Calculated properties

wurtzite InN by rVV10 → calculated gap between filled and empty levels 0.000 eV
Si (P2221), neutral H interstitial, 72-atom cell by PBEsol → calculated gap between filled and empty levels 0.060 eV
MnCa<sub>5</sub>P<sub>4</sub> (Cm), neutral calcium vacancy (V<sub>Ca</sub>) (site 5 of 5), 30 atoms/cell by LDA (remark: not the ground state) → calculated gap between filled and empty levels 0.000 eV
In<sub>3</sub>CuP<sub>2</sub>S<sub>2</sub> (P-4m2), chlorine dopant on a sulfur site (Cl<sub>S</sub>), 1 in every 8 substituted by PBEsol → calculated gap between filled and empty levels 0.000 eV
stannite ZnCu<sub>2</sub>GeSe<sub>4</sub> by r2SCAN0 → calculated gap between filled and empty levels 1.661 eV
chalcopyrite CuBS<sub>2</sub>, rhodium dopant on a copper site (Rh<sub>Cu</sub>), 1 in every 8 substituted by DD-r2SCANH → calculated gap between filled and empty levels 1.128 eV
hexagonal GaTe (P63/mmc), Lu substituting for Te, 6.25% Lu by v2-sregTM → calculated gap between filled and empty levels 0.000 eV
Ge<sub>15</sub>Si (Cm) by SOGGA11 → calculated gap between filled and empty levels 0.000 eV
half-Heusler PtTiGe, rhodium dopant on a titanium site (Rh<sub>Ti</sub>), 1 in every 8 substituted by PBEsol (remark: doubtful: the moment doesn't fit the electron count, so bands are partly filled on this k-mesh) → calculated gap between filled and empty levels 0.000 eV
chalcopyrite CdGeAs<sub>2</sub> (I-42d), tellurium dopant on an arsenic site (Te<sub>As</sub>), 1 in every 16 substituted by rev-vdW-DF2 → calculated gap between filled and empty levels 0.000 eV
Cs2MnF5 (P4/mmm), Co substituting for Mn, 1 in 4 by HSE06 (remark: not the ground state) → calculated gap between filled and empty levels 0.128 eV, net spin moment of the cell 16 μB, largest spin moment on one atom 3.760 μB
scheelite-type VYO<sub>4</sub>, lanthanum dopant on a vanadium site (La<sub>V</sub>), 1 in every 4 substituted by r2SCAN0 → calculated gap between filled and empty levels 3.127 eV, net spin moment of the cell 2 μB, largest spin moment on one atom 0.593 μB
AgAlTe2 (I-42d), Zr substituting for Al, 1 in 10 by MVS → calculated gap between filled and empty levels 0.663 eV
Na<sub>2</sub>Te<sub>3</sub>Mo<sub>3</sub>O<sub>16</sub> (C2), neutral oxygen vacancy (V<sub>O</sub>) (site 1 of 8), 24 atoms/cell by DD-RSH-CAM → calculated gap between filled and empty levels 3.043 eV
Ga4PAs2Sb (Pm), Si substituting for As (site 1 of 2), 1 in 8 by PBEsol → calculated gap between filled and empty levels 0.000 eV
AlGa<sub>5</sub>InSb<sub>7</sub> (P1), middle impurity pair by LDA → calculated gap between filled and empty levels 0.015 eV
Ag6SiSO8 (I41/amd), Cu substituting for Ag (5-fold site), 1 in 12 by HSE06 → calculated gap between filled and empty levels 1.089 eV
GaInPAs (P2), neutral indium antisite on the arsenic site (In<sub>As</sub>) (site 2 of 2), 24 atoms/cell by HSE06 → calculated gap between filled and empty levels 0.000 eV
Sn<sub>2</sub>CdPbTe<sub>4</sub> (P2/m), neutral tellurium vacancy (V<sub>Te</sub>) (next to 1 Cd, 2 Pb and 3 Sn), 32 atoms/cell by HSE06 → calculated gap between filled and empty levels 0.000 eV
Ag<sub>2</sub>GeSeTe<sub>2</sub> (Cm) by PBEsol → calculated gap between filled and empty levels 0.000 eV
In<sub>4</sub>NP<sub>2</sub>As (P1), ruthenium dopant on an indium site (Ru<sub>In</sub>) (site 3 of 4), 1 in every 16 substituted by r²SCAN → calculated gap between filled and empty levels 0.000 eV
WBa<sub>2</sub>O<sub>5</sub> (Pnma), iron dopant on a tungsten site (Fe<sub>W</sub>), 1 in every 4 substituted by HSE06 → calculated gap between filled and empty levels 1.680 eV, net spin moment of the cell 4 μB, largest spin moment on one atom 2.575 μB
YSc4InN6 (P-3m1), neutral Sc vacancy (site 2 of 2), 36-atom cell by HISS → calculated gap between filled and empty levels 0.000 eV, net spin moment of the cell 3 μB, largest spin moment on one atom 0.552 μB
Zn<sub>2</sub>Cd<sub>2</sub>S<sub>3</sub>Te (P3m1), selenium dopant on a tellurium site (Se<sub>Te</sub>) (next to 1 Cd and 3 Zn), 1 in every 6 substituted by PBEsol → calculated gap between filled and empty levels 0.000 eV